Calculated properties

a-Ga2O3, Ga atom (bonded to 5 O; 3.64 Å from the defect) at an O vacancy with one H 2.3 Å away (charge -1; as H on metal; the missing O was bonded to 3 Ga; the metals nearest to the vacant site are Ga at 1.0 Å, Ga at 1.7 Å, Ga at 3.0 Å, Ga at 3.5 Å and Ga at 3.6 Å) | HSE06 on r2SCAN geometries (remark: such values missed their lab check; a learned potential made the glass; metals trap two of the electrons; includes a lasting rearrangement of the glass) | ⁷¹Ga quadrupole coupling C_Q (eQV_zz/h) -9.1 MHz
non-crystalline In-Ga oxide of metal composition In:Ga = 1:5, Ga atom (bonded to 5 O; 3.82 Å from the defect) at interstitial H (charge +1; as a hydroxyl; nearest metals Ga at 2.3 Å, Ga at 2.5 Å, In at 2.5 Å, Ga at 2.6 Å and Ga at 3.0 Å) | DFT (r2SCAN) (remark: such values missed their lab check; a learned potential made the glass) | ⁷¹Ga quadrupole coupling C_Q (eQV_zz/h) -11.9 MHz | η_Q 0.18
amorphous Ga-Zn oxide (Ga:Zn = 5:1), Ga atom (bonded to 4 O; 3.60 Å from the defect) at interstitial H (charge -1; as a hydroxyl; nearest metals Ga at 2.3 Å, Ga at 2.3 Å, Zn at 3.0 Å, Ga at 3.0 Å and Ga at 3.1 Å) | DFT (r2SCAN) (remark: such values missed their lab check; a learned potential made the glass; the structure isn't a minimum in HSE06; metals trap two of the electrons) | ⁷¹Ga quadrupole coupling C_Q (eQV_zz/h) -16.8 MHz | η_Q 0.34
non-crystalline Ga-Zn oxide of metal composition Ga:Zn = 2:1, Ga atom (bonded to 4 O; 3.47 Å from the defect) at interstitial H (charge +1; as a hydroxyl; nearest metals Ga at 2.4 Å, Zn at 2.5 Å, Ga at 2.6 Å, Ga at 3.0 Å and Ga at 3.1 Å) | LAK on r2SCAN geometries (remark: such values missed their lab check; a learned potential made the glass) | ⁷¹Ga quadrupole coupling C_Q (eQV_zz/h) -15.6 MHz